Simulation summary

Al3B5As8 (space group No. 8); revTPSS; DOS within ~0.4 eV of EF: 0.117 states/eV per atom